DFT results

1. CdBe<sub>4</sub>Te<sub>5</sub> (I-4): r2SCAN+rVV10 net moment 0.00 μB/atom
2. Dy<sub>3</sub>Hg<sub>4</sub>Cd (R-3m): r2SCAN+rVV10 (remark: 4f moments left out) net moment 0.00 μB/atom
3. Zr<sub>2</sub>Ta<sub>2</sub>C<sub>3</sub> (C2/m), point defect B<sub>i</sub>: r2SCAN binding energy of one added B atom 0.48 eV, volume that one added B atom takes up 2.0 Å³, change of the cell's net moment with one B atom added 0.00 μB
4. Sr6Ge5N2 (Pmmn): r2SCAN bulk modulus 49 GPa
5. Heusler Co<sub>2</sub>TaAl: r2SCAN energy of formation -0.50 eV/atom
6. Co<sub>5</sub>Al<sub>6</sub> (P-3m1): r2SCAN shear modulus 108 GPa, Young's modulus 261 GPa
7. Ti<sub>3</sub>Te<sub>2</sub> (I4/mmm): r2SCAN theoretical band gap 0.00 eV
8. uzonite (As<sub>4</sub>S<sub>5</sub>), point defect Bi<sub>As</sub>: the study of a defect (r2SCAN+rVV10, against HSE06's band edges) defect's formation energy in mid-gap, under the growth that favours it 0.48 eV